Computed values

Crystal  Symmetry  System  Method  Remark  Theoretical bandgap [eV]
AlNi2Er2  Immm  -  hybrid DFT (HSE06)  -  0.0
Ga3ZrHf2  Cmmm  (001) in-plane biaxial strain of +0.75%  hybrid DFT (HSE06)  -  0.0
HfZr2Pt3Ga3  Amm2  -  DFT (PBEsol)  -  0.0
TiWSi  Pnma  -  HISS  -  0.0
BeCdHgZnS4  Pm  -  hybrid DFT (HSE06)  -  2.3
Au2CrO2  P-3m1  -0.5% biaxial strain in the (0001) plane  HISS  -  0.0
VTi2Ta2N5  P-6m2  -  DFT-LDA  -  0.0
V4MoHf  F-43m  -  DFT (r2SCAN)  -  0.0
RuRbF6  R-3m  -  hybrid DFT (HSE06)  -  3.7
K2CsAs  Fm-3m  using the CsK2Sb cell parameters  HSEsol  -  0.9
Ca2SbBr  R-3m  using the Sr2SbBr cell parameters  DFT (PBEsol)  -  1.1
Ga4TeS3H4  P1  -  HSE06+D3(BJ)  -  2.2
AuScGe  F-43m  -  GLLB-SC  -  0.2
ZnMgS2  Cm  -  optB86b-vdW  -  2.7
Al2Se5  C2/m  under uniaxial strain of -3% in the [010] direction  DD-r2SCANH  doubtful: the step to a band edge, which was taken from another method's bands, may not hold here  2.4
BeMgGe2P4  I-4  using the MgBeSi2P4 cell parameters  DD-PBE0  -  1.7
Mo2W  P-1  -  TM  -  0.0
Ga3Zn3V  R-3m  -  r2SCAN+SOC  -  0.0
Ru2B3  P63/mmc  -  hybrid DFT (HSE06)  -  0.0
CuCo4Nb3  I4/mmm  using the Nb3Ru4Cu cell parameters  DFT (PBEsol)  -  0.0
Pt2Mo-type Ni2V  Immm  under uniaxial strain of +2% in the [001] direction  LDA (VWN)  -  0.0
ZnMgBa6Se8  R32  -  DFT (PBEsol)  -  1.7
Mg2FeH6  Fm-3m  at 5 GPa  B3LYP  -  4.6
Zn2Ge2P3Sb  C2  under uniaxial strain of -3.6% in the [010] direction  MS0  -  1.0